DFT results

formula & symmetry & case & theory & remark & result \\
\hline
fcc Ni & - & antiferromagnetic order between adjacent (001) planes & RPBE & doubtful & electronic DOS in a window of about ±0.4 eV centered on the Fermi energy 2.180 states/eV per atom \\
intermetallic Be2NiAgAl2 & Pm & under an applied pressure of 12 GPa & r2SCAN & - & electronic DOS in a window of about ±0.4 eV centered on the Fermi energy 0.280 states/eV per atom \\
ruthenium cobalt nickel silicide (RuCo2NiSi8) & Pmmm & - & LDA & - & electronic DOS in a window of about ±0.4 eV centered on the Fermi energy 0.353 states/eV per atom \\
Al2B4N5P & Cm & under an applied pressure of 0.5 GPa & r²SCAN+rVV10 & - & electronic DOS in a window of about ±0.4 eV centered on the Fermi energy 0.082 states/eV per atom \\
titanium cobalt silicide (TiCoSi) & Pnma & - & PBEsol & - & electronic DOS in a window of about ±0.4 eV centered on the Fermi energy 0.766 states/eV per atom \\
intermetallic Y2Zn17 & R-3m & -1.2% axial strain in the [0001] direction & PBEsol & - & electronic DOS in a window of about ±0.4 eV centered on the Fermi energy 0.229 states/eV per atom; strain energy per atom 1.402 meV per atom; stress along the uniaxial loading direction (positive for tension) -2.263 GPa \\
ordered Ni2Ge0.75Si0.25 & Pmm2 & +0.75% axial strain in the [010] direction & LDA & - & electronic DOS in a window of about ±0.4 eV centered on the Fermi energy 0.560 states/eV per atom \\
niobium vanadium sulfide (Nb4VS8) & P63/mmc & - & r2SCAN & - & electronic DOS in a window of about ±0.4 eV centered on the Fermi energy 0.267 states/eV per atom; spin polarisation near the Fermi level 22.81 %; maximum site-projected spin moment 1.637 μB \\
intermetallic MnFe2Ni9 & P4/mmm & - & PBEsol & - & electronic DOS in a window of about ±0.4 eV centered on the Fermi energy 0.848 states/eV per atom; spin polarisation near the Fermi level -36.06 %; maximum site-projected spin moment 3.184 μB \\
Ti2ZrNbGe2Si6 & C222 & +1.6% biaxial strain in the (010) plane, other dimensions held & PBEsol & - & electronic DOS in a window of about ±0.4 eV centered on the Fermi energy 0.300 states/eV per atom; average of the two in-plane principal stresses (tension taken as positive) 5.012 GPa \\
HfTiV2O8 & Imm2 & - & LDA & - & electronic DOS in a window of about ±0.4 eV centered on the Fermi energy 0.363 states/eV per atom; spin polarisation near the Fermi level 68.45 %; maximum site-projected spin moment 0.749 μB \\
Zr2Si4C3Ge3 & P3m1 & - & rev-vdW-DF2 & - & electronic DOS in a window of about ±0.4 eV centered on the Fermi energy 0.306 states/eV per atom \\
Pt3PbS4Se4 & P2/m & - & LDA & - & electronic DOS in a window of about ±0.4 eV centered on the Fermi energy 0.270 states/eV per atom \\
ordered W0.75Mo0.25Si2 & C2/m & biaxial ε∥ = -3%, (010) plane & PBE & - & electronic DOS in a window of about ±0.4 eV centered on the Fermi energy 0.100 states/eV per atom \\
titanium niobium molybdenum sulfide (Ti2NbMoS8) & C2/m & biaxial ε∥ = +0.5%, (100) plane & PBEsol & - & electronic DOS in a window of about ±0.4 eV centered on the Fermi energy 0.479 states/eV per atom; strain energy per atom 0.166 meV per atom; average of the two in-plane principal stresses (tension taken as positive) 0.528 GPa \\
ordered Hf0.2Ti0.8Se2 & P-3m1 & biaxial ε∥ = -1.6%, (0001) plane & PBE+D3(BJ) & doubtful: the average over energy may be far from the value at the Fermi level itself, and can even change the other way & electronic DOS in a window of about ±0.4 eV centered on the Fermi energy 0.304 states/eV per atom \\